Computed values

- BiGaGeTe4 (space group C2/m), nanosheet, 1L nanosheet: vdW-DF2 ΔEf -0.10 eV per atom
- Y3Ge2 (space group P4/mbm), (101) surface, 5.5 Å film: DFT (r2SCAN) surface formation energy 1.44 J m⁻²
- Ca6Se8Y (space group I4/mmm), substitutional tantalum on the calcium site (TaCa), substitution level 1/12: mBEEF (remark: doubtful: it includes the strain energy of another functional's geometry) substitutional energy 2.66 eV
- B4MnW (space group P21/m): DFT (r2SCAN) mean Mn–neighbor distance (10 nearest neighbors) 2.320 Å, mean W–neighbor distance (10 nearest neighbors) 2.317 Å
- Lu2Ge2O7 (space group C2/m), (110) surface, 5.4 Å film: DFT (PBEsol) conduction band minimum below the vacuum level 3.52 eV
- Ti3NbN (space group R-3m), V substituting for Nb, 1 in 7: hybrid DFT (HSE06) average DOS within approximately ±0.4 eV of the Fermi level 0.452 states/eV per atom
- Hf3Pt3Ti2 (space group P63/mcm): DFT (LDA) average DOS within approximately ±0.4 eV of the Fermi level 0.970 states/eV per atom
- LiO6RuScTi (space group P21): N12 magnetic moment 0.20 μ_B/atom